Pd₄AuSn in C2/m, No. 12, +1.5% [001] uniaxial strain, lateral dimensions fixed
functional: PBEsol
calculated energy band gap: 0.00 eV

Nb₂Pt₃ in Immm, No. 71
functional: LDA
electronic DOS in a window of about ±0.2 eV centered on the Fermi energy: 0.572 states/eV per atom

Y₂HfTi₃Ir₄ in C222, No. 21, +1.6% [100] uniaxial strain
functional: PBEsol
lowest optical phonon frequency at Γ (imaginary shown as negative): 62.81 1/cm

GaBiSe in P2₁/m, No. 11
functional: v2-sregTM
calculated E_g (direct): 0.581 eV

AlGa3Se4F4 in P3m1
functional: rVV10
calculated energy band gap: 2.27 eV

ScZrCo₄ in F4̄3m, No. 216
functional: WC
atomic volume: 13.0 Å³ per atom

Mg₃Sr₃As₄P₂ in P6̄2m, No. 189
functional: PET-OMAD-S (machine-learned potential)
remark: doubtful: the cells may differ in a second way, such as a distortion that only some of them made, so their differences needn't come from the stated change
E_f: -0.76 eV per atom

Sr2STe in P4/nmm
functional: r2SCAN
ρ: 3.788 g/cm³
mean nearest-neighbour distance: 2.939 angstrom
lattice parameter along the a axis: 5.287 angstrom
unit-cell parameter c: 10.51 angstrom
S-site bond length averaged over the 5 nearest neighbours: 2.833 angstrom

AgAuSrSnCl₆ in R3, No. 146
functional: HSE06
remark: doubtful: it includes the strain energy of another functional's geometry
mixing energy relative to Ag₂SrSnCl₆ and Au₂SrSnCl₆ in the R3 structure: 0.125 meV per atom

LiAgAsCl₆ in C2, No. 5
functional: PBEsol
E_f: -0.86 eV per atom

NbPtZn in P6̄m2, No. 187
functional: HISS
remark: without LO-TO splitting
ω_max(Γ): 245 1/cm

wurtzite zinc(II) oxide in P6₃mc, No. 186, +0.8% isotropic strain within the (112̄0) plane
functional: r2SCAN
out-of-plane strain normal to (112̄0): -0.828 %

Al4AsSb3 in P-4m2
functional: HLE17
harmonic mean of the directional hole effective masses: 0.226 m₀

GaAl4N5 in I-4, at 2.5 GPa
functional: HSE06
calculated energy band gap: 4.63 eV

CeIrSi₃ in I4mm, No. 107, using the LuIrSi₃ cell parameters
functional: HSE12s
electronic DOS in a window of about ±0.2 eV centered on the Fermi energy: 0.445 states/eV per atom

Gd₃TiO in P4̄m2, No. 115, using the Gd₃ZrO cell parameters
functional: PBEsol
remark: doubtful
mean nearest-neighbour distance: 2.595 angstrom
Ti-site bond length averaged over the 12 nearest neighbours: 3.391 angstrom